DFT results

* ordered Si0.5Ge0.5 [P3m1, no. 156], -0.5% uniaxial strain along [1-100]: GFN1-xTB (tight binding) volume 23.1 Å³/atom
* Zn2SeTe [P3m1]: DFT-LDA electron effective mass 0.09 m_e
* MnPtNi6 [P4/mmm]: GGA-PBEsol formation energy -0.06 eV/atom
* Ge2BiSb3Te8 [R3m, no. 160], +0.5% biaxial strain in the (0001) plane: GGA-PBE strain normal to the (0001) plane -0.548 %
* GeC [R-3m, no. 166]: PBE+D3 volume 16.5 Å³/atom
* BaIrAgIn2 [I4mm, no. 107], -0.5% uniaxial strain along [110]: r²SCAN volume 25.3 Å³/atom
* TiMoGe2Si2 [C2], -1.2% biaxial strain in the (100) plane: r²SCAN+rVV10 density of states within about 0.2 eV of the Fermi level 0.411 states/eV per atom
* TiTaRu2 [P4/mmm, no. 123], +1% biaxial strain in the (001) plane, other dimensions held: GGA-PBE (remark: doubtful: the average over energy may be far from the value at the Fermi level itself, and can even change the other way) density of states within about 0.2 eV of the Fermi level 0.846 states/eV per atom
* HgPbO3 [R32, no. 155], -2% biaxial strain in the (0001) plane: r²SCAN volume 14.4 Å³/atom
* Na2Br3 [R-3c]: r²SCAN (remark: doubtful: it includes the strain energy of another functional's geometry) formation energy -1.32 eV/atom
* TiSiO4 [Cmmm], -1.5% biaxial strain in the (001) plane: PET-MAD-S 1.6 (machine-learned potential) (remark: without LO-TO splitting) highest zone-center phonon 898 cm-1
* CdCu3O4 [Pm, no. 6], at 5 GPa: PET-OMat-S (machine-learned potential) volume 11.9 Å³/atom
* ErSc [P-6m2]: GGA-PBEsol density of states within about 0.2 eV of the Fermi level 4.920 states/eV per atom, mean Fermi velocity 0.712 10⁵ m/s, spin polarisation near the Fermi level -71.75 %, largest spin moment on one atom 2.400 μB
* KMgSb [P4/nmm, no. 129], -3% biaxial strain in the (001) plane, other dimensions held: DFT-LDA computed band gap 1.39 eV
* IrSn4 [Ccce, no. 68]: SevenNet-0 (machine-learned potential) formation energy -0.23 eV/atom
* ScYN2 [R-3m, no. 166]: DFT-LDA volume 12.5 Å³/atom
* C, sheet, +1% uniaxial strain in its plane, at right angles to a shortest lattice vector, other dimensions held: GFN1-xTB (tight binding) computed band gap 0.00 eV
* ordered PbTi0.5Hf0.5O3 [Amm2, no. 38]: revPBE (remark: doubtful) electron effective mass 1.06 m_e
* Ca2CrReO6 [Fm-3m, no. 225]: GGA-PBE (remark: doubtful) formation energy -2.23 eV/atom
* TaMoS4, 2D sheet: GGA-PBEsol density of states within about 0.2 eV of the Fermi level 0.435 states/eV per atom
* Li2SbNbO6 [R-3, no. 148]: r²SCAN bulk modulus 157 GPa
* LiFe6Ga4 [R-3m, no. 166], -3% biaxial strain in the (0001) plane: GGA-PBE magnetic moment 1.06 μB/atom
* Fe2SnSi [P-6m2]: MACE-MPA-0 (machine-learned potential) lowest optical phonon at the zone centre (negative if imaginary) 43.97 cm⁻¹
* Ni2In3 [P-3m1, no. 164], -2% biaxial strain in the (0001) plane: GGA-PBE (remark: without LO-TO splitting) highest zone-center phonon 207 cm-1
* NaMnO2 [P-1]: r²SCANh computed band gap 3.40 eV
* BiRuO3 [R3c, no. 161], +2.4% uniaxial strain along [0001]: GGA-PBE density of states within about 0.2 eV of the Fermi level 0.696 states/eV per atom
* TiVWGe6 [P2]: RPBE volume 15.8 Å³/atom
* ordered Ta0.5Nb0.5N [P3m1, no. 156]: optB88-vdW density of states within about 0.2 eV of the Fermi level 0.248 states/eV per atom, mean Fermi velocity 3.261 10⁵ m/s
* ordered Si0.5Ge2.5N4 [Pm, no. 6], -0.8% biaxial strain in the (001) plane: RPBE (remark: doubtful) hole mass (harmonic mean over directions) 6.223 m_e
* Cs4GaVAs4 [I222], -1.2% biaxial strain in the (010) plane: GGA-PBEsol longest distance from As to its first shell of neighbours 2.489 Å, strain normal to the (010) plane 1.286 %
* rock-salt LiCl [Fm-3m, no. 225]: GW (G0W0 from PBE) computed band gap 9.16 eV [experimental value: band gap 9.4 eV (rock salt, mostly low-temperature values)]
* ordered Cd0.25Hg0.75S0.5Se0.5 [P3m1, no. 156]: Stillinger-Weber (force field) bulk modulus 59 GPa